Crystal & Case & Functional & Remark & Result \\
\hline
aqueous-phase Si–O bond breaking by OH⁻ in the Si(OH)$_{3}$-OC$_{2}$H$_{5}$ cluster modelling deposited SiO$_{2}$ & 3 further explicit waters, etchant at 1 mol/L, associative path & DLPNO-CCSD(T)/CBS//B3LYP-D4 plus ωB97M-V/SMD solvation & this method missed its lab check & Gibbs energy barrier at 25 °C (largest rise from the reactants or any minimum reached first) 51.5 kJ/mol; log10 of the Eyring rate per bond in s⁻¹ (25 °C, 1 mol/L of etchant) 3.8 \\
Ge–O scission in SiGe oxide by F⁻(aq) (cluster model: Ge(OH)$_{3}$-OSiH$_{3}$) & 6 further explicit waters, etchant at 1 mol/L, associative path & PBE0-D3(BJ)/SMD//B3LYP-D4 & this method missed its lab check & Gibbs energy barrier at 25 °C (largest rise from the reactants or any minimum reached first) 51.8 kJ/mol; log10 of the Eyring rate per bond in s⁻¹ (25 °C, 1 mol/L of etchant) 3.7 \\
H$_{3}$O⁺ attack on SiH(OH)$_{2}$-SiH$_{3}$ (a molecular model of silicon) in water with hydrolysis of the Si–Si bond & 3 further explicit waters, etchant at 1 mol/L, an alternative to the lowest path found, associative path & r2SCAN-D4/SMD//B3LYP-D4 & this method missed its lab check; probably too high, as the hydronium must stay beside the bond & Gibbs energy barrier at 25 °C (largest rise from the reactants or any minimum reached first) 143.2 kJ/mol \\
aqueous cleavage of the Sn-O bond of Sn(OH)3-OIn(OH)2(H2O) (a cluster model of an oxide of In, Ga, Zn or Sn, such as IGZO or ITO) by acid hydrolysis with H3O⁺ & 3 further explicit waters, etchant at 1 mol/L, hydrolysis & ωB97M-V/SMD//B3LYP-D4 & this method missed its lab check; the metal has fewer neighbors than in many solids, so may react far more easily than its film; the metal may hold too few waters; ωB97M-V's barriers on metals are below measured ones; forms with a further bridge, which can be much lower, were left out & Gibbs energy barrier at 25 °C (largest rise from the reactants or any minimum reached first) 56.5 kJ/mol; log10 of the Eyring rate per bond in s⁻¹ (25 °C, 1 mol/L of etchant) 2.9 \\
aqueous-phase oxidation of SiH$_{2}$F-SiH$_{3}$ (a model cluster for silicon) by ClO⁻ at the Si-Si bond & 3 further explicit waters, etchant at 1 mol/L, an alternative to the lowest path found, multistep oxidation & ωB97M-V/SMD//B3LYP-D4 & this method missed its lab check; only the oxidant's O transfer was searched, and its Cl transfer may be much faster & Gibbs energy barrier at 25 °C (largest rise from the reactants or any minimum reached first) 49.5 kJ/mol \\
SiH(OSiH$_{3}$)(SiH$_{3}$)-SiH$_{3}$ cluster model of Si native oxide with its Si-Si bond oxidized by H$_{2}$O$_{2}$ and HCl in aqueous solution & 3 further explicit waters, etchant at 1 mol/L, its parts already together, one-step oxidation & ωB97M-V/SMD//B3LYP-D4 & this method missed its lab check & Gibbs energy barrier at 25 °C (largest rise from the reactants or any minimum reached first) 113.2 kJ/mol; log10 of the Eyring rate per bond in s⁻¹ (25 °C, 1 mol/L of preassociated etchant) -7.0 \\
Si(OH)$_{3}$-Si(SiH$_{3}$)$_{2}$GeH$_{3}$ SiGe cluster model with its Si-Si bond oxidized by peroxyacetic acid in aqueous solution & 3 further explicit waters, etchant at 1 mol/L, multistep oxidation & ωB97M-V/C-PCM//B3LYP-D4 & this method missed its lab check & Gibbs energy barrier at 25 °C (largest rise from the reactants or any minimum reached first) 78.2 kJ/mol; log10 of the Eyring rate per bond in s⁻¹ (25 °C, 1 mol/L of etchant) -0.9 \\
Si-O bond cleavage of the [SiF$_{3}$-OAl(OH)$_{3}$]⁻ cluster (model of Al silicate) by HF$_{2}$⁻ (aq) & 3 further explicit waters, etchant at 1 mol/L, associative path & ωB97M-V/SMD//B3LYP-D4 & this method missed its lab check; continuum solvation is poor at so high a charge; another path, with a much lower barrier, may be taken instead; the metal has fewer neighbors than in many solids, so may react far more easily than its film; the metal may hold too few waters; forms with a further bridge, which can be much lower, were left out & Gibbs energy barrier at 25 °C (largest rise from the reactants or any minimum reached first) 35.3 kJ/mol; log10 of the Eyring rate per bond in s⁻¹ (25 °C, 1 mol/L of etchant) 6.6 \\
F⁻-induced Si–N bond scission in SiF$_{3}$-NHSiF$_{3}$ (a cluster representing silicon nitride) in water & 3 further explicit waters, etchant at 1 mol/L, associative path & LC-ωPBE-D3(BJ)/SMD//B3LYP-D4 & this method missed its lab check; ωB97M-V's Si-N barriers are far below those from measured etch rates & Gibbs energy barrier at 25 °C (largest rise from the reactants or any minimum reached first) 52.6 kJ/mol; log10 of the Eyring rate per bond in s⁻¹ (25 °C, 1 mol/L of etchant) 3.6 \\
aqueous-phase scission of the indium–phosphorus bond in In(OH)$_{2}$(H$_{2}$O)-PH$_{2}$ (a molecular model for InP) by the OH⁻ ion & no further explicit waters, etchant at 1 mol/L, hydrolysis & ωB97M-V/C-PCM//B3LYP-D4 & this method missed its lab check; the metal has fewer neighbors than in many solids, so may react far more easily than its film; the metal may hold too few waters; with so few waters the barrier may be far off; ωB97M-V's barriers on metals are below measured ones & Gibbs energy barrier at 25 °C (largest rise from the reactants or any minimum reached first) 110.6 kJ/mol; log10 of the Eyring rate per bond in s⁻¹ (25 °C, 1 mol/L of etchant) -6.6 \\
oxidation of the Ge–Si bond in GeH(OH)$_{2}$-SiH$_{3}$ (a cluster model of SiGe) by aqueous H$_{2}$O$_{2}$ in the presence of F⁻ & 3 further explicit waters, etchant at 1 mol/L, its parts already together, multistep oxidation & LC-ωPBE-D3(BJ)/SMD//B3LYP-D4 & this method missed its lab check; ωB97M-V's barriers for Ge and SiGe are far above those from measured etch rates & Gibbs energy barrier at 25 °C (largest rise from the reactants or any minimum reached first) 97.1 kJ/mol; log10 of the Eyring rate per bond in s⁻¹ (25 °C, 1 mol/L of preassociated etchant) -4.2 \\
Zn–O bond scission in Zn(OH)(H$_{2}$O)$_{2}$–OIn(OH)$_{2}$(H$_{2}$O) by the HF$_{2}$⁻ ion in water (cluster model of In-, Ga-, Zn- or Sn-based oxides like IGZO or ITO) & 3 further explicit waters, etchant at 1 mol/L, an alternative to the lowest path found, a path on which the metal first binds the new group & ωB97M-V/SMD//B3LYP-D4 & this method missed its lab check; the metal has fewer neighbors than in many solids, so may react far more easily than its film; the metal may hold too few waters; ωB97M-V's barriers on metals are below measured ones; forms with a further bridge, which can be much lower, were left out & Gibbs energy barrier at 25 °C (largest rise from the reactants or any minimum reached first) 35.5 kJ/mol \\
the aqueous cleavage of the Ge-O bond of Ge(OGeH3)2(OH)-OGeH3 (a cluster model of GeO2) by H3PO4 & 3 further explicit waters, etchant at 1 mol/L, associative path & LC-ωPBE-D3(BJ)/SMD//B3LYP-D4 & this method missed its lab check & Gibbs energy barrier at 25 °C (largest rise from the reactants or any minimum reached first) 38.3 kJ/mol; log10 of the Eyring rate per bond in s⁻¹ (25 °C, 1 mol/L of etchant) 6.1 \\
aqueous hydrolysis of the germanium model compound Ge(GeH$_{3}$)(OH)F-GeH$_{3}$ at the Ge-Ge bond & 3 further explicit waters, in pure water, associative path & LC-ωPBE-D3(BJ)/SMD//B3LYP-D4 & this method missed its lab check; ωB97M-V's barriers for Ge and SiGe are far above those from measured etch rates & Gibbs energy barrier at 25 °C (largest rise from the reactants or any minimum reached first) 151.8 kJ/mol; log10 of the Eyring rate per bond in s⁻¹ (25 °C, in pure water) -13.8 \\
breaking of the Si-O bond in a cluster model of SiO$_{2}$, Si(OSiH$_{3}$)F$_{2}$-OSiH$_{3}$, on reaction with F⁻ in the aqueous phase & 2 further explicit waters, etchant at 1 mol/L, an alternative to the lowest path found, associative path & PBE0-D3(BJ)/SMD//B3LYP-D4 & this method missed its lab check; rough, as a constrained structure stands in for a saddle & Gibbs energy barrier at 25 °C (largest rise from the reactants or any minimum reached first) 61.0 kJ/mol \\
aqueous cleavage of the Si-P bond of SiF3-PH2 (a cluster model of phosphorus-doped silicon) by F⁻ & 3 further explicit waters, etchant at 1 mol/L, associative path & DLPNO-CCSD(T)/CBS//B3LYP-D4 plus ωB97M-V/SMD solvation & this method missed its lab check & Gibbs energy barrier at 25 °C (largest rise from the reactants or any minimum reached first) 72.7 kJ/mol; log10 of the Eyring rate per bond in s⁻¹ (25 °C, 1 mol/L of etchant) 0.1 \\